Calculated properties

Crystal, Symmetry, Case, Theory, Remark, Result
ZnZr3, Pmmn, on the lattice of MgZr3, PBEsol, -, electron-phonon coupling constant λ 0.701; electron mean free path λ (300 K) 1.670 nm
SrPt2Cu3, P6/mmm, -, SevenNet-l3i5 (machine-learned potential), -, heat of formation -0.4 eV atom⁻¹
ZrHfSe2Te2, P2/m, -, LDA, -, mean density of states in a window of roughly ±0.2 eV centred on EF 0.169 states/eV per atom
AgTlO2 (silver thallium oxide), C2/m, -, mBEEF, -, mean density of states in a window of roughly ±0.4 eV centred on EF 0.248 states/eV per atom
Lu2C3N6, R-3c, "+1.6% uniaxial strain along [1-100], other dimensions held", r2SCAN, -, lowest optical-branch frequency at the BZ center (negative for an imaginary mode) 54.52 cm^-1; one-third of the trace of the high-frequency dielectric tensor 3.598; polarization-averaged long-wavelength refractive index 1.897
ZrRuTe (zirconium ruthenium telluride), F-43m, +1.6% uniaxial strain along [111], N12, -, elastic strain energy 2.791 meV/atom; stress along the uniaxial loading direction (positive for tension) 2.843 GPa
Sc3Te2S2, C2/m, -, HISS, -, mean density of states in a window of roughly ±0.4 eV centred on EF 0.243 states/eV per atom
MgSn2O3, Pmm2, -, WC, -, calculated direct band gap 0.786 eV
Pb4CdSnSe6 (lead cadmium tin selenide), P-3m1, -, HSE06, -, heat of formation -0.6 eV atom⁻¹
ZrGe2C3, Imm2, -, PBEsol, without LO-TO splitting, highest phonon wavenumber at q = 0 (without LO–TO splitting) 706 cm^-1
Y-Hf-Zr-Zn compound Y4HfZrZn6, C2/m, -, PBEsol, -, mean density of states in a window of roughly ±0.4 eV centred on EF 0.907 states/eV per atom
Mg3BN3, P4/mmm, "+2.4% uniaxial strain along [001], other dimensions held", r2SCAN, -, elastic strain energy 5.205 meV/atom; stress along the uniaxial loading direction (positive for tension) 6.386 GPa